aqueous complex formation ([Pb(H₂O)₆]^2+ + SO₄^2- = [Pb(SO₄)(H₂O)₃] + 3 H₂O), ligand, in any protonation state: sulfate / DLPNO-CCSD(T)/CBS//B3LYP-D4 plus ωB97M-V/SMD solvation with no outer waters (remark: the same calculation in ωB97M-V/SMD missed its lab check; the method's mean absolute error on like measurements is 9.5 log units) / log10 of the complex formation constant at 25 °C 13.0
the aqueous equilibrium [PtCl5(H2O)]⁻ + Cl⁻ ⇌ [PtCl6]²⁻ + H2O / ωB97M-V/SMD//B3LYP-D4 with no outer waters (remark: this method missed its lab check; the method's mean absolute error on like measurements is 8.1 log units) / log10 of the complex formation constant at 25 °C 8.8 / ΔG° of reaction at 25 °C -50.4 kJ mol⁻¹
aqueous complexation reaction [Al(H₂O)₆]³⁺ + C₄H₄O₄²⁻ = [Al(C₄H₄O₄)(H₂O)₅]⁺ + H₂O, ligand, in any protonation state: succinate / DLPNO-CCSD(T)/CBS//B3LYP-D4 plus ωB97M-V/SMD solvation with no outer waters (remark: the same calculation in ωB97M-V/SMD missed its lab check; the method's mean absolute error on like measurements is 9.5 log units) / log10 of the complex formation constant at 25 °C 20.9
reaction [Ga(H₂O)₆]³⁺ + C₄H₅NO₄²⁻ ⇌ [Ga(C₄H₅NO₄)(H₂O)₃]⁺ + 3 H₂O in aqueous solution, ligand, in any protonation state: L-aspartate / PBE0-D3(BJ)/SMD//B3LYP-D4 with no outer waters (remark: the same calculation in ωB97M-V/SMD missed its lab check; the method's mean absolute error on like measurements is 8.8 log units) / log10 of the complex formation constant at 25 °C 34.8